Calculated properties

Cd4Zn4Se7Te (Pm), neutral Te-on-Cd antisite (site 2 of 4), 32-atom cell / HISS / calculated max. energy gap near E<sub>F</sub>: 1.202 eV / calculated ε(lowest unoccupied) − ε(highest occupied): 1.202 eV
Fr2NaFeCl6 (Fm-3m), neutral Fe interstitial, 30-atom cell / GGA-PBEsol (remark: doubtful: the cell isn't fully relaxed) / total spin magnetic moment of the cell: 17 μ_B / largest atomic spin magnetic moment: 3.746 μ_B